We ran vdW-DF-cx on Ru₂AgAu₃O₁₀ (Pmm2) (remark: doubtful: it includes the strain energy of another functional's geometry) and found that its energy of mixing from RuAg2O5 and RuAu2O5 in the I4mm structure is -17.69 meV/atom.